With DFT (r2SCAN), we obtain for Ti2ZnGa3 (space group Cmmm) (-0.5% uniaxial strain along [100]) a mean atomic volume of 15.1 Å3/atom.
Calculations on RuCo2NiAl2 (space group P3m1) with HSE03 yield an electronic density of states near the Fermi level (within about 0.2 eV) of 0.311 states/eV per atom, a spin polarization around the Fermi energy of -29.69 % and a maximum local spin moment of 1.545 Bohr magnetons.
With BEEF-vdW, we obtain for Y3Pt2Ni3 (space group P-62m) an electronic density of states near the Fermi level (within about 0.2 eV) of 0.479 states/eV per atom.
Calculations on KAuH3 (space group I4/mmm) with DFT (r2SCAN) (remark: doubtful) yield an average electron effective mass of 0.25 m0.
With DFT (r2SCAN), we obtain for Na2AlCoO4 (space group P2/m) a formation energy of -2.24 eV atom⁻¹.
Calculations on Hf2TiIrO8 (space group C2/m) with DFT (PBEsol) yield a mean atomic volume of 11.5 Å3/atom.
With evGW0@r2SCAN, we obtain for NiAs-type baria (space group P6_3/mmc) (-1.6% biaxial strain in the (11-20) plane) an onset energy of strong light absorption (abs. coeff. 10/μm) of 5.082 eV, a reflectance R at λ = 589 nm of 11.57 %, a refractive index at 589 nm of 2.031, an imaginary refractive index (589 nm) of 0.000, a refractive index at 193 nm of 2.437 and an imaginary refractive index (193 nm) of 0.902. Measurements on unstrained BaO (halite type, Fm-3m) find a refractive index of 1.958 (at 589 nm).
With DFT (PBEsol), we obtain for Y2Ir2Co (space group Immm) (at 15 GPa) a mean atomic volume of 17.2 Å3/atom.
Calculations on manganese aluminum germanide (space group I4mm) with vdW-DF2 yield a formation energy of 0.06 eV atom⁻¹.
Calculations on FeIn3 (space group P4_2/mnm) with hybrid DFT (HSE06) yield a calculated band gap of 0.55 eV.
With SCAN, we obtain for Ba3IrO6 (space group C2/m) (+2.4% biaxial strain in the (010) plane) a net spin moment of 0.30 μB per atom.
Calculations on CrIrGa (space group P3m1) with DFT (PBEsol) (remark: doubtful) yield a wavenumber of the lowest-lying optical phonon at the Brillouin zone centre (negative if imaginary) of 88.70 cm⁻¹.
Calculations on MnIr2Al4 (space group R-3m) with hybrid DFT (HSE06) yield an electronic density of states near the Fermi level (within about 0.2 eV) of 0.230 states/eV per atom, a spin polarization around the Fermi energy of -29.88 %, a Hill-averaged shear modulus GH of 82.01 GPa, a modulus of elasticity (Hill average) of 210.7 GPa, a C11 of 301.9 GPa and a C12 of 124.9 GPa.
Calculations on SrPbHgO2Cl2 (space group Cm) with hybrid DFT (HSE06) yield a formation energy of -1.60 eV atom⁻¹.
Calculations on rocksaline MgWN2 (+2% biaxial strain in the (0001) plane) with mBJ yield a calculated band gap of 0.91 eV.
With DFT (PBEsol), we obtain for Ba3Ni (space group Cmmm) an electronic density of states near the Fermi level (within about 0.2 eV) of 0.754 states/eV per atom and a ⟨vF⟩ of 3.052 10⁵ m/s.